First-principles data

formula & case & theory & remark & result \\
\hline
Zn and V co-doped wurtzite AlN (33.3% and 16.7% of cation sites, respectively) & stress-free, one quasi-random Al24Zn16V8N48 cell, uniform polarization reversal through the layered hexagonal structure & r²SCAN & not checked against measurements & polarization switching barrier 190.0 meV per formula unit; energy offset of the reversed-polarization state from the starting state, without dopant migration 2.0 meV per formula unit; spontaneous polarisation along c, taken as half the switched charge 133.6 μC/cm2 \\
Pca2_1 ZrO2 (011) slab in vacuum (4 cation layers) & polar axis c, 1×2 cell, with 1 × (O²⁻ added on the positive face and O²⁻ taken off on the negative face) per 76 Å² cell, faces named by its polarization as cut & r2SCAN+rVV10 & not checked against measurements; the film left that phase as it relaxed, and what it became depends on the search; the k-mesh can miss a band edge & ionisation energy EI on the P+ side 6.58 eV; VBM depth below the vacuum level of the negative polar face 5.87 eV; electron affinity of the positive polar surface 2.77 eV; electron affinity (negative polarization face) 2.05 eV; calculated band gap (counting any surface states) 3.8 eV \\
substitutional Sc_Hf defect at the (010) 180° domain wall of Pca2_1 Hf0.5Zr0.5O2 & with the tetragonal pattern kept and the polar layers in register, cations ordered in planes that alternate along c, charge -1, defect at (0, 0, 0) of the non-polar parent's cell, one defect per 53 Å² of wall & LDA on r2SCAN+rVV10 geometries & not checked against measurements; uncorrected for its images' field, which can attract the wall & energy of attraction between the defect and the domain wall (negative if they repel) 0.001 eV; magnitude of ΔE between the domains on either side of the wall 0.001 eV \\
bare r-TiO2(110) (r = rutile) & etch step CH3Cl(g) → CH3 (on 1 O) + Cl (on 1 Ti) (CH3Cl breaking its C-Cl bond), 1.15 nm² cell & transition-state theory on rev-vdW-DF2//r2SCAN+rVV10 & not checked against measurements; sensitive to the slab's thickness & common logarithm of the reaction frequency per free site in s⁻¹ at 25 °C, gas supplied at 1 Torr -17.5; common logarithm of the reaction frequency per free site in s⁻¹ at 250 °C, gas supplied at 1 Torr -9.3; common logarithm of the reaction frequency per free site in s⁻¹ at 600 °C, gas supplied at 1 Torr -4.7; log10 of the kinetic constant in s⁻¹ for the adsorbed molecule passing over the barrier at 25 °C -16.2; log10 of the kinetic constant in s⁻¹ for the adsorbed molecule passing over the barrier at 250 °C -4.1; log10 of the kinetic constant in s⁻¹ for the adsorbed molecule passing over the barrier at 600 °C 2.3 \\
HfCl(NH2)3⁻(g) → HfCl(NH2)2⁻(g) + NH2(g) & - & ωB97M-V//ωB97X-D3(BJ) & not checked against measurements; the ion is at best metastable; a dipole-bound anion wouldn't show in this basis & fragmentation energy at 0 K 3.73 eV \\
bixbyite diindium trioxide & interstitial Fe atom (Fe_i), charge +2, 4 unpaired electrons, no free-carrier scattering, 1e20 defects/cm³ & PBEsol (partly with r2SCAN force constants) + T-matrix and Boltzmann transport & the same calculation in r2SCAN missed its lab check on dopants that give free carriers; the defect's scattering is probably a little low; leaves out scattering by the defect's spin or reorientation; rough, as an atom is too loosely held to be harmonic & average phonon-defect scattering rate at 0.5 THz 0.26 ns⁻¹; average phonon-defect scattering rate at 1 THz 11 ns⁻¹; average phonon-defect scattering rate at 1.5 THz 64 ns⁻¹; average phonon-defect scattering rate at 2 THz 150 ns⁻¹; average phonon-defect scattering rate at 3 THz 110 ns⁻¹; average phonon-defect scattering rate at 4 THz 88 ns⁻¹ \\
fcc Al(111) / Si-terminated fluorite CoSi2(111) junction & listed from the bottom up, matched at 7:4 surface cells, strained by up to 0.3%, each crystal's close-packed rows turned from the last one's by 19° & RPBE & the same calculation in r2SCAN missed its lab check; an idealized interface & interfacial work of adhesion, CoSi2 overlayer on Al 1.50 J/m2 \\
scission of a ring bond in cyclo[CCHCHCHCH]*, yielding CHCHCHCCH*, on Ru(10-11) & - & harmonic transition-state theory on r2SCAN+rVV10//rev-vdW-DF2 & the same calculation in rev-vdW-DF2 missed its lab check on barriers & log10(kf/s⁻¹) at 200 °C 8.2; log10(kf/s⁻¹) at 300 °C 9.1; log10(kf/s⁻¹) at 400 °C 9.7; log10 of the reverse rate constant in s⁻¹ at 300 °C 3.6 \\
N2H4 on Si(100)-(2×1) with each dimer atom capped by a single Cl & coverage 0.85 per nm², intact & r2SCAN+rVV10 & not checked against measurements & adsorbate binding energy Eb (more negative = stronger binding) -0.40 eV \\
silicon(IV) oxide & recoil event initiated on the silicon sublattice, α-quartz structure, bonded to 4 O, 180-atom cell at 0 K, kicked along [0.5 0.5 -1 -0.51], 36° from pointing at a bonded neighbour, on a line that passes 0.7 Å from the O atom 3.4 Å ahead, one trajectory after a recoil of 39.1 eV & r2SCAN molecular dynamics & - & time of maximum potential energy 88.9 fs; PKA displacement at the potential energy maximum 3.33 angstrom; d_min(O–O) reached in the cell 1.99 angstrom; minimum O–Si pair separation r_min attained in the simulation box 1.21 angstrom; d_min(Si–Si) reached in the cell 2.09 angstrom \\
cation–anion co-doped tetragonal ZrO2 (P42/nmc) with Ga on 6.25% of cation sites and F on 3.12% of anion sites & stress-free, one quasi-random Zr30Ga2O62F2 cell & LDA & not checked against measurements & smallest pseudocubic lattice constant 5.024 angstrom; intermediate pseudocubic lattice parameter 5.028 angstrom; longest pseudocubic lattice parameter 5.119 angstrom \\
amorphous HfO2 with 6.7 F per nm² & etch step *HfF5 + *O + HF(g) + HF(g) → *HfF5-F + *O-H + HF(g) (HF splitting its H-F bond over HfF5 and O, with a second HF as the proton's relay), at a site where one Hf atom starts bonded to F at 1.89, F at 2.06, F at 2.09, F at 2.15, F at 2.16, O at 1.96 Å, 1.19 nm² cell & r2SCAN+rVV10 & not checked against measurements; a better way to the gas may need less; one patch of a glass that a learned potential made; one site of one small amorphous model; the barrier may be largely the molecule's release from another site; the surface is metastable, as it has a lower form & overall barrier including desorption (largest rise from any state to a later one) 1.09 eV \\
reaction of H3O⁺(aq) with the SiO2 model cluster SiF3-OSi(OH)2F that hydrolyzes the Si–O bond & 3 further explicit waters, etchant at 1 mol/L, an alternative to the lowest path found, associative path & r2SCAN-D4/SMD//B3LYP-D4 & this method missed its lab check; probably too high, as the hydronium must stay beside the bond & effective activation Gibbs energy at 25 °C (maximum rise above the lowest preceding minimum, reactants included) 67.9 kJ/mol \\
intermediate in the aqueous cleavage of the Si-Si bond of Si(OH)3-SiH2CH3 (a cluster model of carbon-doped silicon) by OH⁻ & 3 further explicit waters, etchant at 1 mol/L, associative path; at this point: adduct & ωB97M-V/SMD//B3LYP-D4 & - & Wiberg bond order between the central Si and the leaving Si 0.86; intrinsic atomic orbital partial charge on the central silicon atom 1.50 e; partial charge on the leaving silicon from intrinsic atomic orbital analysis 0.50 e \\
amorphous InGaZnO4 (cooled at 270 K/ps) & O atom (bonded to 3 In and 1 Zn; 2.57 Å from the defect) at an O vacancy (charge +2; the missing O was bonded to 1 In, 1 Ga and 2 Zn; nearest metals Zn at 1.6 Å, In at 2.3 Å, Zn at 2.3 Å, Ga at 2.7 Å and In at 3.4 Å) & r²SCAN & such values missed their lab check; a learned potential made the glass & electric quadrupole coupling constant C_Q of the O-17 nucleus 2.64 MHz; EFG asymmetry parameter η 0.61 \\
clean Cu(111) & bis(ethylcyclopentadienyl)ruthenium adsorbed on a full inhibitor layer of hexafluoroacetylacetone (enol) (bound by Hhfac → C5HO2F6* + ½ H2; 2.7 per nm²), 1.48 nm² cell & transition-state theory on r2SCAN+rVV10 & not checked against measurements; the inhibitors move aside, over an unknown barrier; with estimated vibrations & Arrhenius activation energy for molecular desorption (250 °C) 0.59 eV; log10 of the prefactor of molecular desorption in s⁻¹ at 250 °C 18.2; log10 of the rate coefficient for molecular desorption in s⁻¹ at 150 °C 11.2; log10 of the rate coefficient for molecular desorption in s⁻¹ at 250 °C 12.6 \\